Ti₄Ir₃ [P-1], (01-2)-oriented surface / DFT (r2SCAN) / surface energy 2.08 J m⁻²
Cs6HgO2 [P-31m], (10-12) surface / r2SCAN+rVV10 / surface energy 0.11 J m⁻²
Nb₂O₅ (niobium pentoxide) [Cmmm], (510)-oriented surface / DFT (r2SCAN) / surface energy 0.88 J m⁻²
Zn₄O₃S [I-42m], (102)-oriented surface / DFT (r2SCAN) / surface energy 0.79 J m⁻²
Hg₂GeSiP₄ [I-4], (211)-oriented surface / DFT (r2SCAN) / surface energy 0.69 J m⁻²
Fe₆CoSi [P4/mmm], (113)-oriented surface / DFT (r2SCAN) / surface energy 2.43 J m⁻²
Zr2Nb2C3 [C2/m], (31-1) surface / r2SCAN+rVV10 / surface energy 2.30 J m⁻²
Hf₂GaC [P6₃/mmc], (10-10)-oriented surface / DFT (r2SCAN) / surface energy 1.96 J m⁻²
Na₃AlF₆ (sodium hexafluoroaluminate) [P2₁/c], (11-3)-oriented surface / r2SCAN+rVV10 / surface energy 0.70 J m⁻²
BiCuOSe (bismuth copper oxyselenide) [P4/nmm], (101)-oriented surface / DFT (r2SCAN) / surface energy 0.48 J m⁻²
Sc2ZnSi2 [C2/m], (112) surface / DFT (r2SCAN) / surface energy 1.28 J m⁻²
V₁₃Re₂ [P-1], (001)-oriented surface / DFT (r2SCAN) / surface energy 2.91 J m⁻²
In₈Se [I4/mmm], (211)-oriented surface / r2SCAN+rVV10 / surface energy 0.37 J m⁻²
Ni₂MnGa [I4/mmm], (114)-oriented surface / DFT (r2SCAN) / surface energy 2.00 J m⁻²
Fe5Ga2Si [I4/mmm], (112) surface / DFT (r2SCAN) / surface energy 1.69 J m⁻²
GaSn2Bi [R3m], (11-20) surface / DFT (r2SCAN) / surface energy 0.55 J m⁻²